DFT results

compound; symmetry; functional; interband ε2 (0.5 eV); interband ε2 (0.75 eV); interband ε2 (1 eV); interband ε2 (1.25 eV); interband ε2 (1.5 eV); interband ε2 (2 eV)
TiMoB3; Cmcm; r²SCAN; 56; 53; 41; 38; 31; 22